Computed values

HSE06 predicts that La2ZnSi (Amm2) (on the lattice of La2AlSi) has a near-Fermi-level density of states (DOS, window half-width ≈ 0.2 eV) of 0.699 states/eV per atom and a ⟨v_F⟩ of 2.451 10⁵ m/s.
MGGAC predicts that GaAsS₃Se (No. 1) has a direction-averaged hole mass m_h (harmonic mean) of 1.045 m_0.
SevenNet-0 (machine-learned potential) gives LaRhSi (No. 129) (lattice fixed to that of CaRhSi) a lowest zone-centre optic mode frequency (negative when imaginary) of 48.20 1/cm.
PBEsol predicts that SrCo₂CuO₄ (No. 123) has an enthalpy of formation of -1.2 eV/atom.